Q: What does HSE06 on r²SCAN geometries give for an O atom (bonded to 1 In and 2 Zn; 3.22 Å from the defect) at an O vacancy holding one H (charge +1; as H on metal; the missing O was bonded to 1 In, 2 Ga and 1 Zn; nearest metals Ga at 1.7 Å, In at 2.5 Å, Ga at 2.6 Å, Zn at 2.7 Å and Ga at 3.4 Å) in low-density a-InGaZnO<sub>4</sub> (ρ = 5.53 g/cm³) (remark: such values missed their lab check; a learned potential made the glass)?
A: The quadrupole coupling C_Q of ¹⁷O is 5.76 MHz.